NbVW (Imma); PET-MAD-S 1.6 (machine-learned potential) (remark: without LO-TO splitting); highest optical phonon frequency at Γ 351 cm-1
SnCsFBr2 (#11), P = 3 GPa; MACE-MPA-0 (machine-learned potential) (remark: without LO-TO splitting); highest optical phonon frequency at Γ 417 cm-1
MgGeN2 (I-42d); PET-OMat-S (machine-learned potential) (remark: without LO-TO splitting); highest optical phonon frequency at Γ 709 cm-1
CdZr2N (#63); r2SCAN meta-GGA (remark: without LO-TO splitting); highest optical phonon frequency at Γ 519 cm-1
GaPtHf (#194); DFT (PBEsol) (remark: without LO-TO splitting); highest optical phonon frequency at Γ 226 cm-1
CdLiRbS2 (#119); DFT (PBEsol) (remark: without LO-TO splitting); highest optical phonon frequency at Γ 340 cm-1
RuYO3 (#62), biaxial ε∥ = +2.4%, (010) plane; DFT (PBEsol) (remark: without LO-TO splitting); highest optical phonon frequency at Γ 610 cm-1
NbIrPb (F-43m); r2SCAN meta-GGA (remark: without LO-TO splitting); highest optical phonon frequency at Γ 179 cm-1